Calculated properties

Q: What does r2SCAN give for Mn2SiO4 in R-3 (remark: not an altermagnet)?
A: The maximum spin polarization of the current over all directions is 0.00 %, the maximal altermagnetic spin-splitting energy is 0.00 eV and the average altermagnetic spin splitting is 0.000 eV.